When the (010) surface of InAlSe2 (C2/c) (12.1 Å film) is calculated with DFT-HSE06, the theoretical minimum vertical band gap is 1.141 eV.
When GeSeTe (Pmm2, No. 25) is calculated with rVV10, the theoretical band-gap energy is 0.00 eV.